{"compound": "Nb5C4N", "space_group": "R-3m", "system": "selenium incorporated on the nitrogen sublattice, substitution level 1/4", "method": "MACE-MPA-0 (machine-learned potential)", "energy of substitution [eV]": 3.0}
{"compound": "TiMoAlN", "space_group": "P-3m1", "system": "neutral titanium-on-molybdenum antisite defect, vs. pure elements, 32 atoms/cell", "method": "PBEsol", "ΔE_f [eV]": -2.4}